Within RPBE//rev-vdW-DF2, the elementary reaction Rh(acac)3(ads) → Rh(CH3C(O)CHC(CH2)O)(acac)2(ads) + H(ads) on the Rh(100) surface (acac: acetylacetonate) is found to have a transition-state energy referenced to the vapour-phase reactant of 1.30 eV.